{"compound": "IrLuSi₃", "space_group": "I4mm", "method": "rev-vdW-DF2", "formation energy [eV/atom]": -0.62}
{"compound": "AuPt₃Ca₂", "space_group": "R-3m", "method": "GGA-PBEsol", "formation energy [eV/atom]": -0.84}
{"compound": "Pt₂TiSc", "space_group": "P4/mmm", "method": "GGA-PBEsol", "formation energy [eV/atom]": -0.99}
{"compound": "PbSnCd₂Ge₂P₂As₂", "space_group": "P1", "method": "LDA", "formation energy [eV/atom]": 0.03}
{"compound": "GaIn₂NAs₂", "space_group": "Imm2", "method": "HSE", "remark": "doubtful: it includes the strain energy of another functional's geometry", "formation energy [eV/atom]": -0.09}
{"compound": "AlMgSr", "space_group": "P4/nmm", "method": "PET-OMAD-S (machine-learned potential)", "formation energy [eV/atom]": -0.14}
{"compound": "SnNiNb", "space_group": "F-43m", "method": "LDA", "formation energy [eV/atom]": -0.23}
{"compound": "GaBaAs", "space_group": "P3m1", "method": "MS2", "formation energy [eV/atom]": -0.75}
{"compound": "Ga₂ScYN₄", "space_group": "P4mm", "method": "r²SCAN", "formation energy [eV/atom]": -1.03}
{"compound": "Ti2ZnGa3", "space_group": "R-3m", "method": "vdW-DF2", "formation energy [eV/atom]": -0.05}
{"compound": "Ag₂TeI₆", "space_group": "P-31m", "method": "r²SCAN+rVV10", "formation energy [eV/atom]": -0.46}
{"compound": "AlGa₅P₃Sb₃", "space_group": "P3m1", "method": "LDA", "remark": "doubtful: it includes the strain energy of another functional's geometry", "formation energy [eV/atom]": -0.22}
{"compound": "Sr₄PBiO", "space_group": "I4mm", "method": "r²SCAN", "formation energy [eV/atom]": -1.75}
{"compound": "CaC4O4", "space_group": "I41/amd", "method": "r²SCAN", "formation energy [eV/atom]": -1.28}
{"compound": "ZrLaSi", "space_group": "P4/nmm", "method": "r²SCAN", "formation energy [eV/atom]": -0.64}
{"compound": "TaCu2Al", "space_group": "P4/mmm", "method": "PET-OMat-S (machine-learned potential)", "formation energy [eV/atom]": -0.12}
{"compound": "PdPtRu₂", "space_group": "P4/mmm", "method": "r²SCAN", "formation energy [eV/atom]": 0.19}
{"compound": "HfTi2", "space_group": "P-6m2", "method": "GGA-PBEsol", "formation energy [eV/atom]": 0.07}
{"compound": "CsGaSbH", "space_group": "P3m1", "method": "r²SCAN+D3(BJ)", "remark": "doubtful: it includes the strain energy of another functional's geometry", "formation energy [eV/atom]": -0.42}
{"compound": "SnCo₂Y", "space_group": "Fm-3m", "method": "GGA-PBEsol", "formation energy [eV/atom]": -0.28}
{"compound": "MgYPd4", "space_group": "F-43m", "method": "GGA-PBEsol", "formation energy [eV/atom]": -0.70}
{"compound": "B₅NAs₄", "space_group": "Imm2", "method": "r²SCAN", "formation energy [eV/atom]": -0.03}
{"compound": "PtPdAg4", "space_group": "Pmmm", "method": "HSE", "formation energy [eV/atom]": -0.07}
{"compound": "V6Sn2O", "space_group": "P-3m1", "method": "LDA", "remark": "doubtful: it includes the strain energy of another functional's geometry", "formation energy [eV/atom]": -0.60}
{"compound": "ordered ZrS₁.₅Te₀.₅", "space_group": "Pm", "method": "optB88-vdW", "formation energy [eV/atom]": -1.61}
{"compound": "PtRh₂Sc", "space_group": "P4/mmm", "method": "HSE", "formation energy [eV/atom]": -0.95}
{"compound": "NbW₄Ta₂", "space_group": "R-3m", "method": "optB88-vdW", "remark": "doubtful: it includes the strain energy of another functional's geometry", "formation energy [eV/atom]": -0.08}
{"compound": "Ir₂ZrHfAs₂", "space_group": "P-4m2", "method": "HSE", "formation energy [eV/atom]": -1.13}
{"compound": "Na₂RbH₃", "space_group": "Immm", "method": "MACE-MPA-0 (machine-learned potential)", "formation energy [eV/atom]": -0.23}
{"compound": "ordered Sc₀.₆Al₀.₄N", "space_group": "R-3m", "method": "optB88-vdW", "remark": "doubtful: it includes the strain energy of another functional's geometry", "formation energy [eV/atom]": -1.84}
{"compound": "MgCuP", "space_group": "P-62m", "method": "HSE", "formation energy [eV/atom]": -0.53}
{"compound": "PbSn₄", "space_group": "I4/m", "method": "HSE", "formation energy [eV/atom]": 0.14}